Simulation summary

formula	case	method	average La–O bond length [Å]	average La–N bond length [Å]	min. intermol. H-H dist. [Å]	shortest intermolecular C···H distance [Å]	shortest intermolecular O···H distance [Å]	shortest intermolecular La···C distance [Å]
solid La(thd)3(bipy)	molecular crystal, sp. gr. P-1, Z(primitive) = 2, assumed isotypic with the Dy analogue	rev-vdW-DF2	2.457	2.737	2.04	2.75	2.53	4.26